DFT results

At the harmonic transition-state theory on RPBE//rev-vdW-DF2 level, the reaction Ta(N(CH3)2)N* + H* → TaN* + HN(CH3)2* on N-terminated ε-TaN(10-11) (remark: the saddle is only one stage's, and another may be higher; a lower path, on which other bonds change too, may exist; DFT didn't follow the whole path) shows a log10 of the forward rate constant in s⁻¹ (200 °C, per site at unit coverages) of -16.8, a log10 of the forward rate constant in s⁻¹ (300 °C, per site at unit coverages) of -11.6, a log10 of the forward rate constant in s⁻¹ (400 °C, per site at unit coverages) of -8.0 and a log10 of the backward rate constant in s⁻¹ (300 °C, per site at unit coverages) of -0.5. According to harmonic transition-state theory on RPBE//rev-vdW-DF2, the surface reaction HCOO_ads → HCO_ads + O_ads on single-crystal Mo(321) has a log10 of the forward rate constant in s⁻¹ (200 °C) of 3.9, a log10 of the forward rate constant in s⁻¹ (300 °C) of 5.4, a log10 of the forward rate constant in s⁻¹ (400 °C) of 6.4 and a log10 of the backward rate constant in s⁻¹ (300 °C, per site at unit coverages) of -1.9. According to harmonic transition-state theory on rev-vdW-DF2, the formation of Mo(HF)NF4* from Mo(NH)F5* on the Mo/N-terminated (001) surface of β-Mo2N (remark: this method missed its lab check on barriers; a lower path, on which other bonds change too, may exist) has a log10 of the forward rate constant in s⁻¹ (200 °C) of 0.6, a log10 of the forward rate constant in s⁻¹ (300 °C) of 2.8, a log10 of the forward rate constant in s⁻¹ (400 °C) of 4.3 and a log10 of the backward rate constant in s⁻¹ (300 °C) of 8.8. At the harmonic transition-state theory on optB88-vdW//rev-vdW-DF2 level, the reaction Ti(CH3CH(CH3)OH)(CH3CH(CH3)O)N* → Ti(CH3CH(CH3)O)N* + CH3CH(CH3)OH* on N/Ti-terminated TiN(100) (remark: the same calculation in rev-vdW-DF2 missed its lab check on barriers) shows a log10 of the forward rate constant in s⁻¹ (200 °C) of 4.8, a log10 of the forward rate constant in s⁻¹ (300 °C) of 6.4 and a log10 of the forward rate constant in s⁻¹ (400 °C) of 7.4. According to harmonic transition-state theory on rev-vdW-DF2, the reaction Cu(hfac)(vtms)* → Cu(CF3C(O)CC(CF3)O)(vtms)* + H* on Al-terminated θ-CuAl2(001) (hfac: hexafluoroacetylacetonate, vtms: vinyltrimethylsilane, SiC5H12) (remark: this method missed its lab check on barriers; it probably has a faster way to split) has a log10 of the forward rate constant in s⁻¹ (200 °C) of -3.1, a log10 of the forward rate constant in s⁻¹ (300 °C) of -0.3, a log10 of the forward rate constant in s⁻¹ (400 °C) of 1.7, a log10 of the backward rate constant in s⁻¹ (300 °C, per site at unit coverages) of 2.0 and a log10 of the reaction probability per collision from the gas (300 °C) of 0.0. According to harmonic transition-state theory on optB88-vdW//rev-vdW-DF2, the surface step NbCl5* + SiCl3* → NbCl4* + SiCl4* on the silicon-terminated (10-12) face of NbSi2 (remark: the same calculation in rev-vdW-DF2 missed its lab check on barriers; the surface itself rearranges; a much lower path may exist; further bonds break past the saddle) has a log10 of the forward rate constant in s⁻¹ (200 °C, per site at unit coverages) of 0.1, a log10 of the forward rate constant in s⁻¹ (300 °C, per site at unit coverages) of 2.4, a log10 of the forward rate constant in s⁻¹ (400 °C, per site at unit coverages) of 3.9 and a log10 of the backward rate constant in s⁻¹ (300 °C, per site at unit coverages) of 5.6. According to harmonic transition-state theory on rev-vdW-DF2, the reaction SiCl* + H* → HCl* + Si* on Si-terminated tetragonal MoSi2(112) precovered with 7.3 Si per nm² (simulation cell of 1.24 nm² in the surface plane) (remark: this method missed its lab check on clean surfaces' barriers; the surface itself rearranges; the layer rearranges into a lower form than its reference; the barrier may be too high, as the path starts above the reactants' lowest state; the search may have missed a lower arrangement of the layer) has a log10 of the forward rate constant in s⁻¹ (200 °C, per site at unit coverages) of -5.3, a log10 of the forward rate constant in s⁻¹ (300 °C, per site at unit coverages) of -2.0, a log10 of the forward rate constant in s⁻¹ (400 °C, per site at unit coverages) of 0.3 and a log10 of the backward rate constant in s⁻¹ (300 °C, per site at unit coverages) of 8.6. According to harmonic transition-state theory on optB88-vdW//rev-vdW-DF2, the loss of one H atom from adsorbed CH2NH to the Hf/N-terminated HfN(100) surface, leaving CHNH* and H* (remark: the same calculation in rev-vdW-DF2 missed its lab check on barriers; the program warned about an electronic state) has a log10 of the forward rate constant in s⁻¹ (200 °C) of 6.4, a log10 of the forward rate constant in s⁻¹ (300 °C) of 7.5, a log10 of the forward rate constant in s⁻¹ (400 °C) of 8.3, a log10 of the backward rate constant in s⁻¹ (300 °C, per site at unit coverages) of 7.5 and a log10 of the reaction probability per collision from the gas (300 °C) of 0.0. At the harmonic transition-state theory on rev-vdW-DF2 level, *SiF3I → *SiF3 + *I on TaSi2(10-12) (Si-terminated) (remark: this method missed its lab check on barriers) shows a log10 of the forward rate constant in s⁻¹ (200 °C) of 10.1, a log10 of the forward rate constant in s⁻¹ (300 °C) of 10.5, a log10 of the forward rate constant in s⁻¹ (400 °C) of 10.8 and a log10 of the reaction probability per collision from the gas (300 °C) of -3.1. At the harmonic transition-state theory on RPBE//rev-vdW-DF2 level, the CH3F* ⟶ CH3* + F* dissociation on the mixed Ru/Si-terminated (110) facet of RuSi (CsCl type) (remark: the reactant is unbound in this method, so this means little) shows a log10 of the forward rate constant in s⁻¹ (200 °C) of 1.8, a log10 of the forward rate constant in s⁻¹ (300 °C) of 3.8 and a log10 of the forward rate constant in s⁻¹ (400 °C) of 5.1. According to harmonic transition-state theory on rev-vdW-DF2, the reaction Rh(EtCp)(cod)* + H* → Rh(cod)* + EtCpH* on Rh(111) (EtCpH: 1-ethylcyclopentadiene, cod: 1,5-cyclooctadiene) (remark: this method missed its lab check on barriers; only an estimate, as no saddle converged; further bonds break past the saddle) has a log10 of the forward rate constant in s⁻¹ (200 °C, per site at unit coverages) of 3.0, a log10 of the forward rate constant in s⁻¹ (300 °C, per site at unit coverages) of 4.6, a log10 of the forward rate constant in s⁻¹ (400 °C, per site at unit coverages) of 5.8 and a log10 of the backward rate constant in s⁻¹ (300 °C, per site at unit coverages) of -7.4. According to harmonic transition-state theory on r²SCAN+rVV10//rev-vdW-DF2, the conversion of hexafluoroacetylacetonate and HCOOH to hexafluoroacetylacetone (enol) and HCOO on iridium (111) (all species adsorbed) (Hhfac: hexafluoroacetylacetone (enol), hfac: hexafluoroacetylacetonate) (remark: the same calculation in rev-vdW-DF2 missed its lab check on barriers; a lower minimum lies just before the saddle) has a log10 of the forward rate constant in s⁻¹ (200 °C, per site at unit coverages) of 13.0, a log10 of the forward rate constant in s⁻¹ (300 °C, per site at unit coverages) of 12.9 and a log10 of the forward rate constant in s⁻¹ (400 °C, per site at unit coverages) of 12.9. At the harmonic transition-state theory on RPBE//rev-vdW-DF2 level, the reaction Me-amd* + HCOOH* → HMe-amd* + HCOO* on Ru(0001) (HMe-amd: N,N'-dimethylacetamidine, Me-amd: N,N'-dimethylacetamidinate) shows a log10 of the forward rate constant in s⁻¹ (200 °C, per site at unit coverages) of 5.8, a log10 of the forward rate constant in s⁻¹ (300 °C, per site at unit coverages) of 6.7, a log10 of the forward rate constant in s⁻¹ (400 °C, per site at unit coverages) of 7.4 and a log10 of the backward rate constant in s⁻¹ (300 °C, per site at unit coverages) of 5.2. At the harmonic transition-state theory on RPBE//rev-vdW-DF2 level, the dissociation of adsorbed Mo(CO)6 into adsorbed Mo(CO)5 and CO on the Si-terminated Mo3Si(110) surface (remark: the reactant is unbound in this method, so this means little) shows a log10 of the forward rate constant in s⁻¹ (200 °C) of -5.4, a log10 of the forward rate constant in s⁻¹ (300 °C) of -2.4 and a log10 of the forward rate constant in s⁻¹ (400 °C) of -0.3. At the harmonic transition-state theory on RPBE//rev-vdW-DF2 level, the surface reaction CH2_ads → CH_ads + H_ads on single-crystal Co(0001) shows a log10 of the forward rate constant in s⁻¹ (200 °C) of 11.0, a log10 of the forward rate constant in s⁻¹ (300 °C) of 11.4, a log10 of the forward rate constant in s⁻¹ (400 °C) of 11.6 and a log10 of the backward rate constant in s⁻¹ (300 °C, per site at unit coverages) of 8.4. According to harmonic transition-state theory on rev-vdW-DF2, *Al(CH3)2ClI → *Al(CH3)2I + *Cl on Al3Ta(110) (Al-terminated) (remark: this method missed its lab check on barriers; an earlier saddle may be higher) has a log10 of the forward rate constant in s⁻¹ (200 °C) of 7.2, a log10 of the forward rate constant in s⁻¹ (300 °C) of 8.1, a log10 of the forward rate constant in s⁻¹ (400 °C) of 8.8 and a log10 of the backward rate constant in s⁻¹ (300 °C, per site at unit coverages) of 6.9. At the harmonic transition-state theory on RPBE//rev-vdW-DF2 level, the reaction chain-C6* → 2 CCC* on Ni/Si-terminated NiSi(111) (chain-C6: a chain of bare carbon atoms) (remark: the surface itself rearranges; the barrier may be too low, as DFT didn't follow the whole path) shows a log10 of the forward rate constant in s⁻¹ (200 °C) of -2.3, a log10 of the forward rate constant in s⁻¹ (300 °C) of 0.5, a log10 of the forward rate constant in s⁻¹ (400 °C) of 2.4 and a log10 of the backward rate constant in s⁻¹ (300 °C, per site at unit coverages) of -4.7. At the harmonic transition-state theory on rev-vdW-DF2 level, the reaction Hf(CH3NCH2)(N(CH3)2)* → Hf(N(CH3)2)* + CH3NCH2* on Si-terminated HfSi(210) (axes b < c < a) (remark: this method missed its lab check on barriers) shows a log10 of the forward rate constant in s⁻¹ (200 °C) of -3.5, a log10 of the forward rate constant in s⁻¹ (300 °C) of -0.4, a log10 of the forward rate constant in s⁻¹ (400 °C) of 1.8 and a log10 of the backward rate constant in s⁻¹ (300 °C, per site at unit coverages) of 10.5. At the harmonic transition-state theory on rev-vdW-DF2 level, the conversion of adsorbed Co(tmeda)Cl2 and adsorbed Al(C2H5)3 to adsorbed Co(tmeda)Cl and adsorbed Al(C2H5)3Cl on the Al/Co termination of CoAl(110) (tmeda: tetramethylethylenediamine) (remark: this method missed its lab check on barriers; only an estimate, as no saddle converged) shows a log10 of the forward rate constant in s⁻¹ (200 °C, per site at unit coverages) of -0.5, a log10 of the forward rate constant in s⁻¹ (300 °C, per site at unit coverages) of 1.4, a log10 of the forward rate constant in s⁻¹ (400 °C, per site at unit coverages) of 2.8 and a log10 of the backward rate constant in s⁻¹ (300 °C, per site at unit coverages) of -1.4. According to harmonic transition-state theory on r²SCAN+rVV10//rev-vdW-DF2, ScCp2Cl* + Al(CH3)2* → ScCp2* + Al(CH3)2Cl* on the Al/Sc-terminated Al3Sc(111) surface (remark: the same calculation in rev-vdW-DF2 missed its lab check on barriers; the saddle is only one stage's, and another may be higher; DFT didn't follow the whole path) has a log10 of the forward rate constant in s⁻¹ (200 °C, per site at unit coverages) of 6.8, a log10 of the forward rate constant in s⁻¹ (300 °C, per site at unit coverages) of 7.7, a log10 of the forward rate constant in s⁻¹ (400 °C, per site at unit coverages) of 8.4 and a log10 of the backward rate constant in s⁻¹ (300 °C, per site at unit coverages) of 9.3. At the harmonic transition-state theory on rev-vdW-DF2 level, the reaction CH2CH* → CH2* + CH* on Al/Ni-terminated NiAl(110) (remark: this method missed its lab check on barriers) shows a log10 of the forward rate constant in s⁻¹ (200 °C) of 1.4, a log10 of the forward rate constant in s⁻¹ (300 °C) of 3.5, a log10 of the forward rate constant in s⁻¹ (400 °C) of 4.9 and a log10 of the backward rate constant in s⁻¹ (300 °C, per site at unit coverages) of 7.1. According to harmonic transition-state theory on RPBE//rev-vdW-DF2, the decomposition of adsorbed AlO to Al and O adatoms over aluminum-terminated RuAl(100) has a log10 of the forward rate constant in s⁻¹ (200 °C) of 0.5, a log10 of the forward rate constant in s⁻¹ (300 °C) of 2.6, a log10 of the forward rate constant in s⁻¹ (400 °C) of 4.2 and a log10 of the backward rate constant in s⁻¹ (300 °C, per site at unit coverages) of 8.5. At the harmonic transition-state theory on RPBE//rev-vdW-DF2 level, Al–ligand bond cleavage in Al(CH3CH(CH3)O)Cl2* yielding AlCl2* + CH3CH(CH3)O* on the Al-terminated γ-TiAl (110) facet shows a log10 of the forward rate constant in s⁻¹ (200 °C) of 3.8, a log10 of the forward rate constant in s⁻¹ (300 °C) of 5.4, a log10 of the forward rate constant in s⁻¹ (400 °C) of 6.6, a log10 of the backward rate constant in s⁻¹ (300 °C, per site at unit coverages) of 8.1 and a log10 of the reaction probability per collision from the gas (300 °C) of -0.6. At the harmonic transition-state theory on RPBE//rev-vdW-DF2 level, the surface reaction CH3C(CH2)NH2_ads → CH2C(CH2)NH2_ads + H_ads on single-crystal Cu(111) shows a log10 of the forward rate constant in s⁻¹ (200 °C) of -2.0, a log10 of the forward rate constant in s⁻¹ (300 °C) of 0.4, a log10 of the forward rate constant in s⁻¹ (400 °C) of 2.2, a log10 of the backward rate constant in s⁻¹ (300 °C, per site at unit coverages) of 7.6 and a log10 of the reaction probability per collision from the gas (300 °C) of -17.0. According to harmonic transition-state theory on RPBE//rev-vdW-DF2, cleavage of hydrogen from surface-bound CHNH2, with CHNH and H both staying adsorbed, on C54-TiSi2(111) terminated by silicon has a log10 of the forward rate constant in s⁻¹ (200 °C) of 2.5, a log10 of the forward rate constant in s⁻¹ (300 °C) of 4.3, a log10 of the forward rate constant in s⁻¹ (400 °C) of 5.5 and a log10 of the backward rate constant in s⁻¹ (300 °C, per site at unit coverages) of 0.5. At the harmonic transition-state theory on rev-vdW-DF2 level, the reaction Al(CH3CH(CH2)CH3)2(N(CH3)2)* → Al(CH3CH(CH2)CH3)2* + N(CH3)2* on Al-terminated Al3Ti(110) (remark: this method missed its lab check on barriers) shows a log10 of the forward rate constant in s⁻¹ (200 °C) of 5.0, a log10 of the forward rate constant in s⁻¹ (300 °C) of 6.5, a log10 of the forward rate constant in s⁻¹ (400 °C) of 7.6, a log10 of the backward rate constant in s⁻¹ (300 °C, per site at unit coverages) of 5.2 and a log10 of the reaction probability per collision from the gas (300 °C) of 0.0. According to harmonic transition-state theory on r²SCAN+rVV10//rev-vdW-DF2, the reaction Al(C2H5)3Cl* → Al(C2H5)2Cl* + C2H5* on Al/Rh-terminated RhAl(110) (remark: the same calculation in rev-vdW-DF2 missed its lab check on barriers) has a log10 of the forward rate constant in s⁻¹ (200 °C) of 10.0, a log10 of the forward rate constant in s⁻¹ (300 °C) of 10.4, a log10 of the forward rate constant in s⁻¹ (400 °C) of 10.7 and a log10 of the backward rate constant in s⁻¹ (300 °C, per site at unit coverages) of 3.1. At the harmonic transition-state theory on rev-vdW-DF2 level, the reaction Ni(dmap)* + O* → Ni(CH3N(CH2)CH2CH(CH3)O)* + OH* on Ni(111) (dmap: 1-dimethylamino-2-propoxide) (remark: this method missed its lab check on barriers) shows a log10 of the forward rate constant in s⁻¹ (200 °C, per site at unit coverages) of -1.1, a log10 of the forward rate constant in s⁻¹ (300 °C, per site at unit coverages) of 1.4, a log10 of the forward rate constant in s⁻¹ (400 °C, per site at unit coverages) of 3.2 and a log10 of the backward rate constant in s⁻¹ (300 °C, per site at unit coverages) of 3.3. According to harmonic transition-state theory on RPBE//rev-vdW-DF2, the formation of Al(CH3CH(CH2)CH3)2* and CH3CH(CH2)CH3* from Al(CH3CH(CH2)CH3)3* on the IrAl(110) slab with both Al and Ir in the terminating layer (remark: no saddle, as the path falls straight to the products; the reactant is unbound in this method, so this means little) has a log10 of the forward rate constant in s⁻¹ (200 °C) of 13.0, a log10 of the forward rate constant in s⁻¹ (300 °C) of 13.1 and a log10 of the forward rate constant in s⁻¹ (400 °C) of 13.1. According to harmonic transition-state theory on r²SCAN+rVV10//rev-vdW-DF2, WF6* + H* → WF5* + HF* on Si-terminated tetragonal WSi2(112) (remark: the same calculation in rev-vdW-DF2 missed its lab check on barriers; only an estimate, as no saddle converged; further bonds break past the saddle) has a log10 of the forward rate constant in s⁻¹ (200 °C, per site at unit coverages) of -6.5, a log10 of the forward rate constant in s⁻¹ (300 °C, per site at unit coverages) of -3.3, a log10 of the forward rate constant in s⁻¹ (400 °C, per site at unit coverages) of -1.1 and a log10 of the backward rate constant in s⁻¹ (300 °C, per site at unit coverages) of 5.5. At the harmonic transition-state theory on optB88-vdW//rev-vdW-DF2 level, PtCl2(CO)* ⟶ PtCl(CO)* + Cl* at the Si-terminated (011) facet of PtSi (lattice constants b < a < c) (remark: the same calculation in rev-vdW-DF2 missed its lab check on barriers; the saddle is mainly another motion than the bond's breaking; further bonds break past the saddle) shows a log10 of the forward rate constant in s⁻¹ (200 °C) of 12.3, a log10 of the forward rate constant in s⁻¹ (300 °C) of 12.3, a log10 of the forward rate constant in s⁻¹ (400 °C) of 12.3 and a log10 of the backward rate constant in s⁻¹ (300 °C, per site at unit coverages) of 1.8. At the harmonic transition-state theory on rev-vdW-DF2 level, the reaction CH2NH* → CH2* + NH* on Ni-terminated δ-Ni2Si(100) (axes b < a < c) (remark: this method missed its lab check on barriers) shows a log10 of the forward rate constant in s⁻¹ (200 °C) of -1.0, a log10 of the forward rate constant in s⁻¹ (300 °C) of 1.5, a log10 of the forward rate constant in s⁻¹ (400 °C) of 3.3, a log10 of the backward rate constant in s⁻¹ (300 °C, per site at unit coverages) of 3.0 and a log10 of the reaction probability per collision from the gas (300 °C) of -3.1.